{"formula": "LuLaTe6", "case": "nanosheet, +1.2% in-plane biaxial strain", "xc": "PBE", "strain energy per atom [meV/atom]": 4.006, "average in-plane stress (tensile positive) [N/m]": 2.043}
{"formula": "LiRuN", "sg": "P63mc", "case": "+0.8% biaxial strain in the (0001) plane", "xc": "PBEsol", "strain energy per atom [meV/atom]": 2.149, "mean in-plane normal stress in the tension-positive convention [GPa]": 3.588}
{"formula": "famatinite (Cu3SbS4)", "case": "biaxial ε_∥ = +1.5%, (001) plane", "xc": "MACE-MPA-0 (machine-learned potential)", "strain energy per atom [meV/atom]": 1.589, "mean in-plane normal stress in the tension-positive convention [GPa]": 0.854}
{"formula": "Mn2AuIn", "sg": "P4/mmm", "case": "-2% biaxial strain in the (110) plane", "xc": "MACE-MPA-0 (machine-learned potential)", "strain energy per atom [meV/atom]": 8.291, "mean in-plane normal stress in the tension-positive convention [GPa]": -4.132}
{"formula": "Fe2OF3", "sg": "Cmcm", "case": "biaxial ε_∥ = -0.5%, (001) plane", "xc": "PET-OMat-S (machine-learned potential)", "remark": "not the ground state", "strain energy per atom [meV/atom]": 0.308, "mean in-plane normal stress in the tension-positive convention [GPa]": -0.820}
{"formula": "Ba2HgZnO4", "sg": "P4/mmm", "case": "biaxial ε_∥ = -2%, (001) plane", "xc": "MACE-MPA-0 (machine-learned potential)", "strain energy per atom [meV/atom]": 6.865, "mean in-plane normal stress in the tension-positive convention [GPa]": -2.947}
{"formula": "alpha-Cs3Sb2Cl9", "sg": "P321", "case": "biaxial ε_∥ = -1.5%, (11-20) plane", "xc": "SevenNet-0+D3(BJ) (machine-learned potential)", "strain energy per atom [meV/atom]": 0.767, "mean in-plane normal stress in the tension-positive convention [GPa]": -0.243}
{"formula": "Mg2SnBr6", "case": "sheet, -1.5% biaxial strain in its plane", "xc": "SevenNet-0 (machine-learned potential)", "strain energy per atom [meV/atom]": 2.164, "average in-plane stress (tensile positive) [N/m]": -0.500}